Calculated properties

At the Stillinger-Weber (force field) level, wurtzite cadmium(II) selenide (11-20) (10.8 Å slab) shows a surface energy of 0.8 J/m². At the DFT (PBEsol) level, delta1-molybdenum mononitride (11-20) (8.6 Å slab) (remark: doubtful: it includes the strain energy of another functional's geometry) shows a surface energy of 2.4 J/m². According to DFT (PBEsol), rhombohedral Al2NP (11-20) (R3m) (5.2 Å slab) has a mean distance to the nearest neighbour of 1.974 Å, a distance between the film's outermost nuclei of 4.320 Å and a shortest distance between two atoms of 1.816 Å. According to r2SCAN meta-GGA, tetragonal scheelite bismuth vanadium tetraoxide (001) (8.7 Å slab) has an electron affinity of 5.2 eV. According to HSE06@PBE, zinc-blende gallium monophosphide (110) (F-43m) (9.7 Å slab) has a theoretical smallest direct gap of 2.386 eV. Experiment gives bulk GaP (F-43m) a smallest direct gap of 2.74 eV. At the DFT (PBE) level, an isolated sheet of VTeSe shows a density of states within about 0.4 eV of the Fermi level of 0.482 states/eV per atom, a spin polarisation near the Fermi level of -17.38 % and a largest spin moment on one atom of 0.790 μB. According to DFT (PBE), Rb3K3Au2O2 (P-4m2) has a lattice constant a of 5.480 Å and a lattice constant c of 10.93 Å. According to DFT (PBEsol), tetragonal ordered Sc0.6In0.4N (110) (I4/mmm) (4.5 Å slab) has an electron affinity of 3.5 eV. At the DFT (PBE) level, trigonal ordered Ge1.5Si1.5C (11-20) (P3m1) (6.7 Å slab) shows a density of states within about 0.2 eV of the Fermi level of 0.231 states/eV per atom. According to DFT (PBE), a niobium-on-hafnium substitution (NbHf) (15-fold site) in hexagonal Hf5Ga3 (P6_3/mcm) (5% Nb-doped) has a density of states within about 0.4 eV of the Fermi level of 0.697 states/eV per atom. According to r2SCAN meta-GGA, rhombohedral ordered Mg0.5Hg0.5Se0.5Te0.5 (11-20) (R3m) (6.7 Å slab) has an electron affinity of 3.9 eV. At the r2SCAN meta-GGA level, trigonal ordered Ge0.5SiSn0.5C (11-20) (P3m1) (3.5 Å slab) shows an electron affinity of 4.1 eV. According to DFT (PBE), monoclinic Cr3Se4 (C2/m) has a magnetic moment of 1.4 μB per atom. According to DFT (PBE), a neutral In-on-As antisite in zinc-blende InAs (F-43m) (32-atom cell) has a mean outward shift of the defect site's first shell of neighbours of 0.124 Å and a largest shift of a host atom of 0.124 Å. According to DFT (PBE), a neutral vacancy on the silver sublattice (VAg) in chalcopyrite silver gallium disulfide (32-atom simulation cell) (remark: doubtful) has a net spin moment of the cell of 0.457 μB and a largest spin moment on one atom of 0.034 μB. According to DFT (PBEsol), a neutral vacancy on the barium sublattice (VBa) in a sheet of barium tin tetrafluoride (BaSnF4) (24-atom simulation cell) has a height between the outermost atoms of 9.080 Å, a mean outward shift of the defect site's first shell of neighbours of 0.378 Å and a largest shift of a host atom of 1.080 Å.